Computed values

the gas-phase insertion TiCl4 + SiCl2 → Ti(SiCl3)Cl3 by ωB97M-V//ωB97X-D3(BJ) (remark: this method missed its lab check on transition metals' reaction enthalpies) -> molar reaction enthalpy Δ$_{r}$H at T = 298 K -78.6 kJ mol⁻¹, ΔG$_{rxn}$ (100 °C, 1 bar) -16.3 kJ mol⁻¹, ΔG$_{rxn}$ (200 °C, 1 bar) 2.0 kJ mol⁻¹, ΔG$_{rxn}$ (300 °C, 1 bar) 20.4 kJ mol⁻¹, ΔG$_{rxn}$ (400 °C, 1 bar) 39.0 kJ mol⁻¹